Relaxed structures from a DFT study of the etch step (*O)SiF3 + *Si-F → *O-*Si + SiF4(g) (SiF4 leaving, with a neighbour's F; once the site has reacted with 1 HF) on α-quartz SiO2(0001) with 9.7 F per nm²

They can include metastable forms, forms that only their symmetry keeps from distorting, and reference structures, such as a clean host or a free molecule. Many lattices were held, and may come from another functional. Learned potentials proposed many of the starting structures, and made any amorphous part.

A slab (15 F, 15 H, 70 O and 35 Si atoms), relaxed in r2SCAN+rVV10 with the first 56 atoms held:
135
Lattice="12.8783 0 0 -6.4392 11.153 0 0 0 25" pbc="T T F"
O 4.898 0.035 6
H 0.004 0.703 6.009
O 0.299 1.628 6
H 8.283 2.296 6.009
O 8.578 3.221 6
H 3.683 3.89 6.009
O 3.978 4.815 6
H -0.916 5.483 6.009
O -0.621 6.408 6
H 7.363 7.076 6.009
O 7.658 8.001 6
H 2.764 8.669 6.009
O 3.058 9.595 6
H -1.836 10.263 6.009
H 6.634 0.006 6.192
H 2.035 1.599 6.192
H 10.314 3.192 6.192
H 5.714 4.786 6.192
H 1.115 6.379 6.192
H -3.484 7.972 6.192
H 4.794 9.565 6.192
O 7.541 0.274 6.441
O 2.942 1.867 6.441
O -1.658 3.46 6.441
O 6.621 5.053 6.441
O 2.022 6.647 6.441
O -2.578 8.24 6.441
O 5.701 9.833 6.441
Si 4.106 0.968 7.098
Si -0.493 2.562 7.098
Si 7.786 4.155 7.098
Si 3.187 5.748 7.098
Si -1.413 7.341 7.098
Si 6.866 8.935 7.098
Si 2.267 10.528 7.098
O 9.677 0.513 7.697
O 5.077 2.107 7.697
O 0.478 3.7 7.697
O 8.757 5.293 7.697
O 4.157 6.887 7.697
O -0.442 8.48 7.697
O -5.042 10.073 7.697
O -0.869 1.538 8.291
O 7.41 3.131 8.291
O 2.81 4.724 8.291
O -1.789 6.317 8.291
O 6.49 7.911 8.291
O 1.891 9.504 8.291
O -2.709 11.097 8.291
Si 10.744 0.739 8.89
Si 6.144 2.333 8.89
Si 1.545 3.926 8.89
Si -3.054 5.519 8.89
Si 5.225 7.113 8.89
Si 0.625 8.706 8.89
Si -3.974 10.299 8.89
O 6.634 0.919 9.492
O 2.051 2.525 9.514
O 10.323 4.11 9.494
O 5.73 5.704 9.489
O 1.125 7.296 9.491
O -3.464 8.893 9.491
O 4.795 10.474 9.479
O 10.052 1.576 10.09
O 5.45 3.172 10.085
O 0.844 4.764 10.084
O 9.122 6.367 10.083
O 4.49 7.936 10.068
O -0.078 9.54 10.086
O -4.678 11.142 10.076
Si 1.722 1.472 10.701
Si 9.999 3.072 10.689
Si 5.403 4.667 10.685
Si 0.801 6.258 10.687
Si -3.8 7.864 10.694
Si 4.429 9.432 10.661
Si -0.142 11.034 10.686
O 2.949 9.716 11.239
O 4.828 0.139 11.3
O 0.25 1.748 11.304
O 8.531 3.333 11.304
O 3.936 4.929 11.299
O -0.664 6.519 11.306
O 7.615 8.171 11.3
O 7.374 0.082 11.878
O 2.796 1.645 11.902
O -1.793 3.27 11.873
O 6.494 4.87 11.861
O 1.893 6.45 11.866
O -2.712 8.037 11.876
O 5.475 9.594 11.87
Si 4.137 0.983 12.494
Si -0.481 2.567 12.488
Si 7.806 4.173 12.481
Si 3.207 5.751 12.485
Si -1.398 7.345 12.488
Si 6.847 8.985 12.469
Si 2.26 10.527 12.456
O 9.696 0.502 13.043
O 5.123 2.16 13.017
O -5.1 10.197 12.982
O 0.497 3.692 13.107
O 8.793 5.308 13.068
O 4.187 6.883 13.085
O -0.407 8.475 13.083
O -0.867 1.551 13.687
O 7.431 3.185 13.702
O 2.828 4.738 13.685
O -1.768 6.344 13.7
O 6.5 7.978 13.688
O 1.922 9.515 13.668
O 3.88 0.017 13.754
H -5.392 10.651 13.783
Si 10.782 0.67 14.217
Si 6.204 2.292 14.207
Si 1.625 3.847 14.246
Si -2.985 5.453 14.235
Si 5.308 7.06 14.23
Si 0.723 8.612 14.222
F 6.751 0.873 14.621
F 10.448 4.038 14.649
F 5.896 5.656 14.636
F 1.29 7.2 14.625
F 2.193 2.433 14.656
F 4.927 10.425 14.654
F -2.842 8.945 15.028
Si -2.967 10.505 15.135
F 10.118 1.312 15.478
F 5.526 2.91 15.474
F 1.001 4.476 15.534
F 9.244 6.092 15.506
F 4.656 7.677 15.512
F 0.099 9.248 15.509
F -4.458 10.841 15.526
F -2.065 11.031 16.295

A slab (15 F, 15 H, 70 O and 35 Si atoms), relaxed in r2SCAN+rVV10 with the first 56 atoms held:
135
Lattice="12.8783 0 0 -6.4392 11.153 0 0 0 25" pbc="T T F"
O 4.898 0.035 6
H 0.004 0.703 6.009
O 0.299 1.628 6
H 8.283 2.296 6.009
O 8.578 3.221 6
H 3.683 3.89 6.009
O 3.978 4.815 6
H -0.916 5.483 6.009
O -0.621 6.408 6
H 7.363 7.076 6.009
O 7.658 8.001 6
H 2.764 8.669 6.009
O 3.058 9.595 6
H -1.836 10.263 6.009
H 6.634 0.006 6.192
H 2.035 1.599 6.192
H 10.314 3.192 6.192
H 5.714 4.786 6.192
H 1.115 6.379 6.192
H -3.484 7.972 6.192
H 4.794 9.565 6.192
O 7.541 0.274 6.441
O 2.942 1.867 6.441
O -1.658 3.46 6.441
O 6.621 5.053 6.441
O 2.022 6.647 6.441
O -2.578 8.24 6.441
O 5.701 9.833 6.441
Si 4.106 0.968 7.098
Si -0.493 2.562 7.098
Si 7.786 4.155 7.098
Si 3.187 5.748 7.098
Si -1.413 7.341 7.098
Si 6.866 8.935 7.098
Si 2.267 10.528 7.098
O 9.677 0.513 7.697
O 5.077 2.107 7.697
O 0.478 3.7 7.697
O 8.757 5.293 7.697
O 4.157 6.887 7.697
O -0.442 8.48 7.697
O -5.042 10.073 7.697
O -0.869 1.538 8.291
O 7.41 3.131 8.291
O 2.81 4.724 8.291
O -1.789 6.317 8.291
O 6.49 7.911 8.291
O 1.891 9.504 8.291
O -2.709 11.097 8.291
Si 10.744 0.739 8.89
Si 6.144 2.333 8.89
Si 1.545 3.926 8.89
Si -3.054 5.519 8.89
Si 5.225 7.113 8.89
Si 0.625 8.706 8.89
Si -3.974 10.299 8.89
O 6.711 0.937 9.462
O 10.273 4.108 9.531
O 5.759 5.716 9.494
O 1.114 7.304 9.5
O -3.454 8.906 9.507
O 4.801 10.477 9.479
O 2.04 2.536 9.574
O 5.423 3.198 10.041
O -4.738 11.133 10.039
O 10.056 1.568 10.096
O 0.841 4.775 10.076
O 9.122 6.375 10.077
O 4.504 7.946 10.072
O -0.1 9.565 10.069
Si -0.12 11.07 10.649
Si 1.65 1.436 10.71
Si 9.961 3.052 10.717
Si 5.397 4.681 10.692
Si 0.775 6.262 10.688
Si -3.813 7.866 10.693
Si 4.455 9.44 10.671
O 4.849 0.357 11.174
O 3.924 5.079 11.229
O 0.172 1.731 11.285
O -0.704 6.499 11.283
O 7.598 8.159 11.293
O 2.972 9.713 11.254
O 8.493 3.22 11.364
O 7.364 0.066 11.873
O -1.836 3.271 11.907
O 6.513 4.839 11.86
O 1.84 6.489 11.884
O -2.736 8.026 11.888
O 5.511 9.623 11.873
O 2.66 1.458 11.982
Si 4.222 1.321 12.31
Si -0.516 2.555 12.493
Si 3.186 5.812 12.461
Si -1.451 7.275 12.49
Si 6.873 8.989 12.481
Si 2.249 10.511 12.456
O 4.726 2.883 12.559
Si 7.684 3.964 12.552
O -5.009 10.147 12.991
O 9.671 0.479 13.079
O 0.495 3.669 13.08
O 4.147 6.945 13.096
O -0.451 8.358 13.147
O 8.662 4.977 13.334
O 7.093 2.852 13.604
O 2.802 4.784 13.648
O -1.887 6.213 13.622
O -0.89 1.548 13.703
O 6.497 7.983 13.697
O 1.869 9.494 13.65
O 4.947 0.899 13.76
Si 5.556 2.444 13.913
H -5.126 10.53 13.868
Si 10.778 0.644 14.234
Si 1.622 3.866 14.214
Si 5.288 7.078 14.225
Si 0.695 8.585 14.246
Si -3.009 5.318 14.328
F 2.229 2.474 14.64
F 5.847 5.65 14.596
F 1.299 7.21 14.713
F 4.934 10.399 14.655
F 10.55 3.99 14.829
F -2.633 9.22 14.907
F 5.144 3.029 15.3
F 10.118 1.261 15.511
F 0.98 4.488 15.498
F 4.668 7.675 15.534
F 0.101 9.278 15.523
F 9.307 6.076 15.58
F -4.357 10.896 15.679
Si -3.065 10.11 16.117
F -1.959 11.121 16.532
F -3.419 9.196 17.328

A slab (11 F, 15 H, 70 O and 34 Si atoms), relaxed in r2SCAN+rVV10 with the first 56 atoms held:
130
Lattice="12.8783 0 0 -6.4392 11.153 0 0 0 25" pbc="T T F"
O 4.898 0.035 6
H 0.004 0.703 6.009
O 0.299 1.628 6
H 8.283 2.296 6.009
O 8.578 3.222 6
H 3.683 3.89 6.009
O 3.978 4.815 6
H -0.916 5.483 6.009
O -0.621 6.408 6
H 7.363 7.076 6.009
O 7.658 8.001 6
H 2.764 8.669 6.009
O 3.058 9.595 6
H -1.836 10.263 6.009
H 6.634 0.006 6.192
H 2.035 1.599 6.192
H 10.314 3.192 6.192
H 5.714 4.786 6.192
H 1.115 6.379 6.192
H -3.484 7.972 6.192
H 4.794 9.565 6.192
O 7.541 0.274 6.441
O 2.942 1.867 6.441
O -1.658 3.46 6.441
O 6.621 5.054 6.441
O 2.022 6.647 6.441
O -2.578 8.24 6.441
O 5.701 9.833 6.441
Si 4.106 0.968 7.098
Si -0.493 2.562 7.098
Si 7.786 4.155 7.098
Si 3.186 5.748 7.098
Si -1.413 7.342 7.098
Si 6.866 8.935 7.098
Si 2.267 10.528 7.098
O 9.677 0.514 7.697
O 5.077 2.107 7.697
O 0.478 3.7 7.697
O 8.757 5.293 7.697
O 4.157 6.887 7.697
O -0.442 8.48 7.697
O -5.042 10.073 7.697
O -0.869 1.538 8.291
O 7.41 3.131 8.291
O 2.81 4.724 8.291
O -1.789 6.317 8.291
O 6.49 7.911 8.291
O 1.891 9.504 8.291
O -2.709 11.097 8.291
Si 10.744 0.739 8.89
Si 6.144 2.333 8.89
Si 1.545 3.926 8.89
Si -3.054 5.519 8.89
Si 5.224 7.113 8.89
Si 0.625 8.706 8.89
Si -3.974 10.299 8.89
O 6.749 0.879 9.207
O 10.337 4.133 9.526
O 5.706 5.689 9.481
O 1.13 7.305 9.5
O -3.466 8.9 9.517
O 2.089 2.569 9.635
O 4.675 10.471 9.558
O 9.065 6.359 10.047
O 1.752 0.003 10.055
O 10.059 1.604 10.08
O 5.494 3.134 10.125
O 0.818 4.778 10.058
O 4.489 7.943 10.088
O -0.029 9.561 10.1
Si -0.009 11.125 10.479
Si 10.021 3.082 10.713
Si 5.402 4.652 10.682
Si 0.79 6.258 10.685
Si -3.861 7.842 10.68
Si 1.808 1.437 10.788
Si 4.372 9.417 10.756
O 4.971 0.407 10.986
O 3.93 4.892 11.296
O -0.685 6.521 11.274
O 7.548 8.165 11.259
O 0.352 1.727 11.425
O 8.567 3.349 11.365
O 2.928 9.619 11.502
O 7.555 0.36 11.564
O -1.747 3.247 11.879
O 6.489 4.877 11.853
O 1.879 6.415 11.872
O -2.816 7.921 11.904
O 5.492 9.637 11.895
O 2.884 1.361 12.024
Si 4.386 0.869 12.416
Si -0.454 2.556 12.546
Si 7.786 4.184 12.507
Si 3.208 5.735 12.473
Si -1.469 7.254 12.478
Si 6.859 8.995 12.469
Si 2.136 10.663 12.48
O -4.991 10.13 12.979
O 5.075 2.173 13.093
O 8.725 5.337 13.124
O 4.201 6.869 13.056
O -0.569 8.398 13.117
O 9.663 0.493 13.155
O 0.49 3.704 13.179
O -1.608 10.798 13.413
O 1.168 10.091 13.643
O -0.888 1.56 13.745
O 7.373 3.218 13.735
O 2.84 4.746 13.698
O -1.763 6.189 13.655
O 6.499 8.001 13.694
Si -0.414 9.784 13.902
H -5.128 10.504 13.855
Si 5.31 7.069 14.211
Si 10.787 0.656 14.288
Si 6.084 2.468 14.312
Si 1.626 3.893 14.3
Si -3.029 5.436 14.269
F 5.933 5.684 14.623
F 10.291 4.004 14.749
F 4.949 10.405 14.682
F 2.161 2.491 14.779
F 6.592 1.142 14.997
F 5.334 3.264 15.429
F -0.617 9.576 15.441
F 1.023 4.623 15.547
F 9.281 6.207 15.509
F 4.629 7.666 15.487
F 10.17 1.266 15.589

A slab (11 F, 15 H, 70 O and 34 Si atoms), relaxed in r2SCAN+rVV10 with the first 56 atoms held:
130
Lattice="12.8783 0 0 -6.4392 11.153 0 0 0 25" pbc="T T F"
O 4.898 0.035 6
H 0.004 0.703 6.009
O 0.299 1.628 6
H 8.283 2.296 6.009
O 8.578 3.221 6
H 3.683 3.89 6.009
O 3.978 4.815 6
H -0.916 5.483 6.009
O -0.621 6.408 6
H 7.363 7.076 6.009
O 7.658 8.001 6
H 2.764 8.669 6.009
O 3.058 9.595 6
H -1.836 10.263 6.009
H 6.634 0.006 6.192
H 2.035 1.599 6.192
H 10.314 3.192 6.192
H 5.714 4.786 6.192
H 1.115 6.379 6.192
H -3.484 7.972 6.192
H 4.794 9.565 6.192
O 7.541 0.274 6.441
O 2.942 1.867 6.441
O -1.658 3.46 6.441
O 6.621 5.053 6.441
O 2.022 6.647 6.441
O -2.578 8.24 6.441
O 5.701 9.833 6.441
Si 4.106 0.968 7.098
Si -0.493 2.562 7.098
Si 7.786 4.155 7.098
Si 3.187 5.748 7.098
Si -1.413 7.341 7.098
Si 6.866 8.935 7.098
Si 2.267 10.528 7.098
O 9.677 0.513 7.697
O 5.077 2.107 7.697
O 0.478 3.7 7.697
O 8.757 5.293 7.697
O 4.157 6.887 7.697
O -0.442 8.48 7.697
O -5.042 10.073 7.697
O -0.869 1.538 8.291
O 7.41 3.131 8.291
O 2.81 4.724 8.291
O -1.789 6.317 8.291
O 6.49 7.911 8.291
O 1.891 9.504 8.291
O -2.709 11.097 8.291
Si 10.744 0.739 8.89
Si 6.144 2.333 8.89
Si 1.545 3.926 8.89
Si -3.054 5.519 8.89
Si 5.225 7.113 8.89
Si 0.625 8.706 8.89
Si -3.974 10.299 8.89
O 6.71 0.936 9.459
O 10.275 4.108 9.53
O 5.756 5.715 9.493
O 1.114 7.304 9.502
O -3.454 8.905 9.507
O 4.8 10.479 9.484
O 2.046 2.538 9.576
O 5.423 3.198 10.042
O -4.735 11.134 10.04
O 10.051 1.566 10.094
O 0.839 4.775 10.076
O 9.119 6.373 10.076
O 4.509 7.948 10.075
O -0.1 9.565 10.069
Si -0.121 11.071 10.648
Si 1.656 1.437 10.711
Si 9.957 3.051 10.713
Si 5.394 4.681 10.692
Si 0.774 6.262 10.689
Si -3.817 7.864 10.691
Si 4.458 9.441 10.676
O 4.848 0.359 11.173
O 3.922 5.082 11.231
O 0.176 1.732 11.279
O -0.704 6.503 11.287
O 7.596 8.163 11.29
O 2.975 9.71 11.263
O 8.489 3.223 11.356
O 7.367 0.07 11.867
O -1.841 3.262 11.904
O 6.513 4.846 11.857
O 1.836 6.486 11.888
O -2.747 8.016 11.892
O 5.515 9.629 11.879
O 2.661 1.452 11.988
Si 4.227 1.321 12.316
Si -0.519 2.55 12.487
Si 7.684 3.97 12.546
Si 3.179 5.806 12.466
Si -1.458 7.271 12.493
Si 6.871 8.981 12.484
Si 2.242 10.506 12.46
O 4.723 2.889 12.554
O -4.996 10.121 13.016
O 9.664 0.472 13.092
O 0.482 3.669 13.077
O 4.135 6.938 13.112
O -0.488 8.373 13.162
O 8.667 4.979 13.325
O 7.095 2.863 13.6
O 2.793 4.773 13.648
O -1.887 6.208 13.627
O 1.848 9.49 13.648
O -0.883 1.529 13.689
O 6.492 7.964 13.687
O 4.968 0.908 13.757
H -5.185 10.561 13.85
Si 5.557 2.455 13.907
Si 10.786 0.63 14.231
Si 1.604 3.868 14.216
Si 5.287 7.066 14.231
Si -2.993 5.283 14.319
Si 0.661 8.606 14.258
F 5.847 5.637 14.596
F 4.948 10.383 14.641
F 2.193 2.473 14.655
F 1.257 7.229 14.732
F 10.575 3.941 14.767
F 5.14 3.047 15.291
F 10.15 1.243 15.522
F 0.955 4.507 15.488
F 4.686 7.667 15.545
F 0.06 9.319 15.516
F 9.341 5.988 15.607
